Computed values

When the Nb-Co-In compound Nb₃Co₂In₃ (P6̄2m) is calculated with DFT (LDA) (remark: doubtful), the E_form is -0.1 eV atom⁻¹. We ran r2SCAN+SOC on barium lanthanum zirconium oxide (Ba₂LaZrO₆) (C2/m) (at 8 GPa) and found that its volume is 16 A^3/atom. We ran PET-MAD-S 1.6 (machine-learned potential) on AlSr₂SbO₆ (I4/m) and found that its lowest zone-centre optic mode frequency (negative when imaginary) is 25.64 cm^-1. When TiGeSi (Cmmm) (in the WGeSi lattice) is calculated with hybrid DFT (HSE06), the density of states within about 0.2 eV of the Fermi energy is 0.596 states/eV per atom. We ran SCAN on NbTiSrBaO₆ (F4̄3m) and found that its density of states within about 0.2 eV of the Fermi energy is 0.216 states/eV per atom. When K₃Cs₅S₂Se₂ (Cm) is calculated with DFT (PBEsol), the electron band mass is 0.34 m0. We ran r2SCAN-L on hafnium niobium vanadium sulfide (Hf₂Nb₃V₃S₁₂) (P1) and found that its harmonic average of the effective mass of holes over crystal directions is 4.622 m0. When the Hf-Zr-In-Ga compound HfZrInGa (P4mm) is calculated with DFT (r2SCAN), the 300 K lattice-scattering resistivity in the basal plane is 14.22 μΩ·cm, the c-axis electron-phonon resistivity at 300 K is 54.00 μΩ·cm, the λ_e-ph is 0.337 and the electronic MFP λ_e (T = 300 K) is 7.671 nm.